Computed values

hexagonal close-packed Ti, B at an interstitial site (B_i), most stable configuration on the diffusion path; r²SCAN (remark: the same calculation in PBEsol missed its lab check); relaxation volume 10.2 Å³
PbF⁻ formation by electron attachment to gas-phase PbF2 with loss of a neutral fluorine atom; PBE0-D3(BJ)//ωB97X-D3(BJ) (remark: not checked against measurements); thermochemical threshold energy at 0 K 3.33 eV
a shorted capacitor of polar (Pca21) ZrO2 (111) between Al(111) electrodes, 6 cation planes thick, fcc Al strained to fit the film, abrupt single-domain model, polarization counted from cubic fluorite, planes counted from the interface that the polarization points away from; r²SCAN+rVV10 (remark: not checked against measurements); out-of-plane polar cation-anion offset in cation plane 1 0.16 Å; out-of-plane polar cation-anion offset in cation plane 2 0.18 Å; out-of-plane polar cation-anion offset in cation plane 3 0.18 Å; out-of-plane polar cation-anion offset in cation plane 4 0.18 Å; out-of-plane polar cation-anion offset in cation plane 5 0.18 Å; out-of-plane polar cation-anion offset in cation plane 6 0.19 Å
gaseous Mo(OMe)⁻, quintet, anion of: methoxomolybdenum; PBE0-D3(BJ)//ωB97X-D3(BJ); electronic energy of the septet relative to the quintet 0.06 eV
gaseous Nb(SH)5, name: pentakis(sulfanyl)niobium; binary-encounter-Bethe (BEB) theory on Hartree-Fock orbitals with an ωB97M-V threshold (remark: not checked against measurements; Hartree-Fock's electronic state may differ from DFT's); peak total electron-impact ionization cross section 23.4 Å²; electron energy at the peak of the ionization cross section 64 eV
a-InGaZnO4 (low density, 4.75 g/cc), O atom (bonded to 1 In and 2 Zn; 2.72 Å from the defect) at an O vacancy holding one H (charge +1; as H on metal; the missing O was bonded to 2 Ga and 1 Zn; nearest metals Zn at 2.0 Å, Ga at 2.5 Å, Ga at 3.3 Å, In at 3.6 Å and In at 3.7 Å); HSE06 on r²SCAN geometries (remark: such values missed their lab check; a learned potential made the glass; includes a lasting rearrangement of the glass); quadrupole coupling C_Q of ¹⁷O 5.69 MHz
hydroxylated α-cristobalite SiO2(101) surface with a single-silanol density of 4.9 OH/nm², etch step (*O)3Si(OH) + HCl(g) → (*O)3SiCl + H2O(g) (HCl replacing OH), lateral cell area of 1.63 nm²; RPBE//r²SCAN+rVV10 (remark: not checked against measurements); adsorption energy before reaction (negative if bound) -0.14 eV; reaction energy (from the separated reactants to the separated products) 0.17 eV; reaction energy (from the separated reactants to the separated products, at the best site found) 0.13 eV; reaction energy (from the separated reactants to the adsorbed products, before desorption) 0.10 eV; desorption energy of the gaseous product 0.07 eV
tetragonal BaTiO3 (P4mm, tetragonal), Na substitutional on Ba (Na_Ba); DD-RSH-CAM (remark: the perfect host is probably unstable at 0 K; this method missed its lab check); highest stable charge 1 e; lowest stable charge -1 e
perovskite BaTiO3 with 1 Ba for Ti and 1 O vacancy in 8 formula units, lowest arrangement found, stress-free, space group Cm, pseudocubic axes a ≤ b ≤ c, single domain at 0 K and fixed strain; LDA (remark: the same calculation in r2SCAN+rVV10 missed its lab check; the cell is polar, so this may be a frozen ferroelectric's response; its symmetry isn't settled); lowest principal static permittivity 18.4; middle principal static permittivity 60.2; lower bound on the highest principal static permittivity 77
NiCl2(10-14), reaction Ni(NH3)* + 2 Cl* → Ni vacancy + NiCl2(NH3)(g) at a top Ni atom (originally bonded to 5 Cl), 1.44 nm² cell; HSE06-D3(BJ)//r²SCAN+rVV10 (remark: not checked against measurements); desorption energy of the etch product 3.20 eV
amorphous mixed oxide of indium, gallium and zinc in the atomic proportions 10:1:1, O atom (of a hydroxyl; neighbours In at 2.19 Å (which has 6 O), In at 2.19 Å (7 O), In at 2.40 Å (6 O); H at 0.971 Å; 0.97 Å from the defect) at interstitial H (charge -1; as a hydroxyl; nearest metals Ga at 2.4 Å, In at 2.4 Å, Zn at 2.6 Å, In at 2.8 Å and In at 3.1 Å); r²SCAN ΔSCF (remark: a learned potential made the glass; metals trap two of the electrons, and in HSE06 such forms are almost never as stable as charge +1; includes a lasting rearrangement of the glass; without the cell's charged background, about 0.2 eV higher per unit of positive charge); core-level O 1s binding-energy shift (relative to its element's mean in the defect-free film) 1.32 eV
amorphous Si3N4 surface with 4.3 NH2 nm⁻² and 4.3 NH nm⁻², reaction [C2H2N3]* + MoCl5 → Cl* + [C2H2N3]MoCl4 at a full inhibitor layer of 1,2,4-triazole (bound by triazole + NH2* → C2H2N3* + NH3; 3.4 per nm²), lateral cell area: 1.16 nm²; optB88-vdW//r²SCAN+rVV10 (remark: not checked against measurements; its edge-sharing tetrahedra may be unusually reactive; one patch of a glass that a learned potential made; the slab has a lower form); reaction energy (from the separated reactants to the adsorbed products) -0.63 eV; reaction energy (from the separated reactants to the separated products) 0.34 eV
short-circuited NbN(111)/Zn0.67Mg0.33O(0001)/NbN(111) capacitor with a wurtzite film and N-terminated electrodes, monodomain ordered-alloy ferroelectric (zigzag minority-cation chains) 8 cation layers thick, B1 NbN constrained to its in-plane lattice, abrupt interfaces; r²SCAN+rVV10 (remark: not checked against measurements); mean out-of-plane polar cation-anion offset in the bulk 0.61 Å
SiMe3Cl adsorbed on Si(111), with one CH3 on each top Si atom, not dissociated, surface concentration 0.87E14 cm-2; r²SCAN+rVV10; shortest nonbonded distance from adsorbate H to surface H 2.35 Å
B3 AlAs, Hf substitutional on Al (Hf_Al), charge state +1; PBEsol; on-site force constant of Hf (in any direction) 13.6 eV/Å²
adsorbate-free Mo (110) facet, C atom (bonded to 3 H and Si; one of 3 alike) of intact adsorbed SiMe3(NEt2), θ = 0.89 nm⁻²; RPBE ΔSCF on r²SCAN+rVV10 geometries (remark: not checked against measurements); core-level C 1s binding-energy shift (relative to C bonded to 3 H and Si in gaseous SiMe3(NEt2), after adding the adsorbate-free surface's work function) -0.81 eV
the gas-phase ligand exchange WOCl4 + SiH3N(CH3)2 → WO(N(CH3)2)Cl3 + SiH3Cl; transition-state theory with Eckart tunneling on PBE0-D3(BJ)//ωB97X-D3(BJ) (remark: not checked against measurements); log10 of the rate constant in cm³ molecule⁻¹ s⁻¹ (100 °C, high-pressure limit) -19.4; log10 of the rate constant in cm³ molecule⁻¹ s⁻¹ (200 °C, high-pressure limit) -18.8; log10 of the rate constant in cm³ molecule⁻¹ s⁻¹ (300 °C, high-pressure limit) -18.3; log10 of the rate constant in cm³ molecule⁻¹ s⁻¹ (400 °C, high-pressure limit) -18.0
substitutional Al on the Si site 0.6 Å below the Ni-terminated δ-Ni2Si(100) surface, shortest axis b, longest axis c; BEEF-vdW on rescaled rev-vdW-DF2 geometries (remark: the same calculation in rev-vdW-DF2 missed its lab check on pure metals; the clean slab may be magnetic); substitution energy (Al taken from solid Al, Si returned to solid Si) 0.29 eV
a-HfO2 with a surface OH coverage of 6.7 per nm², reaction O-H* + HfCp(NMe2)3 → O-Hf(C5H5)(NMe2)2* + HNMe2 (HfCp(NMe2)3 = (cyclopentadienyl)tris(dimethylamido)hafnium) at a full inhibitor layer of ethanol (bound by EtOH + OH* → C2H5O* + H2O; 5.9 per nm²), lateral cell area: 1.19 nm²; rev-vdW-DF2//r²SCAN+rVV10 (remark: not checked against measurements; a surface atom is drawn up, over an unknown barrier; one patch of a glass that a learned potential made); reaction energy (from the separated reactants to the adsorbed products) 1.29 eV; reaction energy (from the separated reactants to the separated products) 0.78 eV
a regular Hf-O bond near the interface of amorphous HfO2 on amorphous In2O3, 2.0 Å into the amorphous HfO2 from interface 1, total charge 0, reaction: Hf-O + H2 → Hf-H + H-O; r²SCAN + harmonic transition-state theory (remark: one path at one site in one model; may include a change elsewhere in the stack; only H's modes are counted; no tunnelling; not checked against measurements); kinetic isotope effect on the forward rate, hydrogen over deuterium (at 125 °C) 2.6; kinetic isotope effect on the forward rate, hydrogen over deuterium (at 400 °C) 2.2; kinetic isotope effect on the reverse rate, hydrogen over deuterium (at 125 °C) 2.8; kinetic isotope effect on the reverse rate, hydrogen over deuterium (at 400 °C) 2.0
gaseous As(SiH3), name: (silyl)arsenic; ωB97M-V without VV10//ωB97X-D3(BJ) (remark: not checked against measurements); mean static electronic polarizability 9.39 Å³
Cu (Fm-3m), adsorbed atomic Cl on the (100) surface, unreconstructed, with the step along [011], on the vicinal (9 -1 1) surface with terraces 11.4 Å wide, one Cl per 7.6 Å of step, with Cl at the step, bonded to 2 Cu of the step's edge; PBEsol (remark: converged only to about 0.04 eV); change in the work function from the clean surface's 0.44 eV
Ru(EtCp)2 adsorbed on W(110), with half a layer of O in threefold hollows (2×1), not dissociated, surface concentration 0.88E14 cm-2; vdW-DF2 (remark: not checked against measurements); adsorption energy (negative if bound) -0.77 eV
the gas-phase reaction Ru(C2H5)Cp(CO)2 + cyclo[OSiH2OSiH2OSiH2OSiH2] → Ru(OSiH2OSiH2OSiH2OSiH2CH2CH3)Cp(CO)2, second reactant: a molecular model of a siloxane ring of four Si; surface modeled: silica; PW6B95-D3(BJ)//ωB97X-D3(BJ) (remark: not checked against measurements); reaction enthalpy at 298 K 80.5 kJ/mol
a-Ta2O5 with a surface OH coverage of 4.7 per nm², bis(ethylcyclopentadienyl)ruthenium adsorbed on a full inhibitor layer of acetic acid (bound by AcOH + OH* → C2H3O2* + H2O; 3.9 per nm²), less one molecule per cell,, lateral cell area: 1.27 nm²; transition-state theory on r²SCAN+rVV10 (remark: not checked against measurements; one patch of a glass that a learned potential made; the slab has a lower form; with estimated vibrations); Arrhenius activation energy of molecular desorption (250 °C) 1.30 eV; log10 of the prefactor of molecular desorption in s⁻¹ (250 °C) 18.2; log10 of the rate constant of molecular desorption in s⁻¹ (150 °C) 2.7; log10 of the rate constant of molecular desorption in s⁻¹ (250 °C) 5.7; log10 of the rate constant of molecular desorption in s⁻¹ (350 °C) 7.7
a-WO3 surface (4.1 OH nm⁻²) representing the native oxide of tungsten, reaction O-H* + Hf(NMe2)4 → O-Hf(NMe2)3* + HNMe2 (Hf(NMe2)4 = tetrakis(dimethylamido)hafnium) at a full inhibitor layer of bis(dimethylamino)dimethylsilane (bound by SiMe2(NMe2)2 + 2 H* → SiC4H13N* + C2H7N; 2.0 per nm²), less one molecule per cell,, 1.46 nm² supercell, gas pressure 10 Pa; transition-state theory on rev-vdW-DF2//r²SCAN+rVV10 (remark: not checked against measurements; from a constrained structure, not a true saddle; one patch of a glass that a learned potential made; the true top may be higher; with estimated vibrations); log10 of the rate constant of the reaction from the adsorbed state in s⁻¹ (250 °C) -0.9
Si0.5Ge0.5(100) with each Si–Ge dimer capped by OH at Si and H at Ge, alternating sides along the row, etch step (*Ge)(*GeH)(*Si)Si(OH) + HF(g) → (*GeH)(*Si)SiF(OH) + *GeH (HF breaking the Si-Ge back bond), initial coordination shell of Si: O at 1.66 Å, Si at 2.36 Å, two Ge at 2.39 and 2.47 Å, rupture of the 2.39 Å bond, supercell area 1.22 nm²; RPBE//r²SCAN+rVV10 (remark: r2SCAN+rVV10 missed its lab check on barriers; one random arrangement of the alloy); activation barrier (from the adsorbed state) 1.67 eV; transition-state energy (relative to the separated reactants) 1.35 eV; reverse barrier 1.55 eV
Hf0.5Zr0.5O2/SiO2 on Si(001), Hf atom (bonded to 5 O at 1.96 to 2.17 Å; 0.7 Å into the amorphous SiO2 from the SiO2/Hf0.5Zr0.5O2 interface nearest the channel's upper face) in a stack; HSE06 (remark: one small model of the interface); intrinsic-atomic-orbital (IAO) charge of Hf (ground state) 1.69 e
CaHgSn (P63mc), r2SCAN structure; r²SCAN + spin-orbit coupling; mean Fermi velocity 4.60 ×10⁵ m/s
gas-phase reaction TeH(vinyl) → TeH + vinyl; ωB97M(2)//PBE0-D3(BJ) (remark: not checked against measurements; spin-orbit coupling is treated only roughly); bond dissociation enthalpy at 298 K 260.6 kJ/mol
W–Hg pair (neutral atoms, isolated), lowest electronic state found, head-on collision, vs. center-of-mass energy; scalar-relativistic PBE0 (remark: not checked against measurements); distance of closest approach (at 300 eV) 1.019 Å; distance of closest approach (at 1000 eV) 0.778 Å; distance of closest approach (at 3000 eV) 0.588 Å
tetragonal (P42/nmc) HfO2 with Al on 6.25% of the cation sites, Si on 3.12% of the cation sites and compensating vacancies on 1.56% of the O sites, stress-free, one quasi-random Hf29Al2SiO63 cell; HSE06 (remark: not checked against measurements; the tetragonal cell is distorted, and is tetragonal only on average); mean optical permittivity 4.28